Simulation summary

With LAK on r²SCAN geometries, we obtain for an O atom (bonded to 2 Ga and 1 Zn; 2.84 Å from the defect) at an O vacancy (charge 0; the missing O was bonded to 1 Ga and 2 Zn; nearest metals Ga at 1.5 Å, Zn at 1.7 Å, Zn at 1.9 Å, Ga at 2.7 Å and Ga at 2.7 Å) in amorphous InGaZnO4 (cooled at 270 K/ps) (remark: such values missed their lab check; a learned potential made the glass; includes a lasting rearrangement of the glass) a ¹⁷O quadrupole coupling C_Q (eQV_zz/h) of 5.04 MHz.